Simulation summary

compound	space group	system	functional	remark	energy of cleavage [J/m²]
BiSbSTe2	No. 160	sheet, number of layers: 2	MACE-MPA-0+D3(BJ) (machine-learned potential)	-	0.4
Zr2Se3S3	Pm	sheet, 1 layer	PBE+D3(BJ)	-	0.4
tantalum disulfide (TaS2)	No. 166	sheet, 1-layer-thick film	PBE+D3(BJ)	-	0.6
gamma-gallium selenide	-	sheet, number of layers: 4	PET-OMAD-S+D3(BJ) (machine-learned potential)	-	0.5
C	R-3m	sheet, 1 layer	rVV10	-	0.4
In5GaSe6	No. 8	sheet, 1-layer-thick film	PET-OMAD-S+D3(BJ) (machine-learned potential)	-	0.5
Cu2WP2Cl2	No. 42	sheet, number of layers: 2	PBE+D3(BJ)	-	0.5
beta-gallium telluride	-	sheet, number of layers: 3	PBE+D3(BJ)	-	0.3
Ga2SeS	No. 160	sheet, 1-layer-thick film	MACE-MPA-0+D3(BJ) (machine-learned potential)	-	0.3
Hf3S2Se2Te2	C2/m	sheet, 1 layer	rev-vdW-DF2	-	0.2
MoPBr	No. 186	sheet, 1-layer-thick film	r²SCAN+D3(BJ)-ATM	-	0.7
tetradymite-type Sb2SeTe2	-	sheet, number of layers: 2	PET-OMat-S+D3(BJ) (machine-learned potential)	-	0.4
InSbTe3	No. 160	sheet, number of layers: 3	PBE+D3(BJ)	-	0.5
SnMoS4	C2/m	sheet, 1 layer	PBE+D3(BJ)	-	0.4
Mo2S3Se	No. 12	sheet, 1-layer-thick film	PBE+D3(BJ)	-	0.5
CdMnCl4	No. 10	sheet, 1-layer-thick film	rev-vdW-DF2	-	0.2
Sb2S3	R-3m	sheet, 3 layers	PET-MAD-S 1.6+D3(BJ) (machine-learned potential)	-	0.4
BiSb3Te6	No. 8	sheet, 1-layer-thick film	SevenNet-l3i5+D3(BJ) (machine-learned potential)	-	0.4
HfTaTe4	No. 10	sheet, number of layers: 2	r²SCAN+rVV10	-	0.4
W3S5Te	No. 8	sheet, 1-layer-thick film	PBE+D3(BJ)	-	0.5
In4S3Te3	Cm	sheet, 2 layers	PBE+D3(BJ)	-	0.4
SnPS3	No. 148	sheet, number of layers: 2	r²SCAN+rVV10	-	0.2
3R-NbS2	R3m	sheet, 3 layers	PBE+D3(BJ)	-	0.6
monoclinic indium monoselenide	-	sheet, 1-layer-thick film	PBE+D3(BJ)	-	0.5
HfZr2TiSe8	No. 10	sheet, 1-layer-thick film	optB88-vdW	-	0.4
zinc iodide (ZnI2)	No. 137	sheet, number of layers: 2	rVV10	-	0.3
CeOS	No. 156	sheet, number of layers: 2	MACE-MPA-0+D3(BJ) (machine-learned potential)	-	0.3
BN	P-6m2	sheet, 3 layers	r²SCAN+rVV10	-	0.4
NbWS4	No. 8	sheet, 1-layer-thick film	optB88-vdW	-	0.5
BVCGe	No. 160	sheet, number of layers: 3	PBE+D3(BJ)	-	0.7
ZrTiSnSe6	No. 8	sheet, number of layers: 2	r²SCAN+rVV10	-	0.3
FeOCl	Pmmn	sheet, 1 layer	rVV10	not the ground state	0.3